crystal & system & method & remark & result \\
\hline
ordered WSe$_{1.5}$Te$_{0.5}$ & sheet, in-plane strain: -2%, biaxial & GGA-PBE & - & ΔE vs. the undeformed cell 11.62 meV per atom; average in-plane stress σ$_{2D}$ (+ tensile, − compressive) -2.844 N/m \\
GeBiInTe$_4$ & sheet & GGA-PBEsol & doubtful & ionization potential 5.2 eV \\